With LAK, we obtain for hexagonal CsZnAs (space group No. 187) a volume of 32.2 Å³ per atom.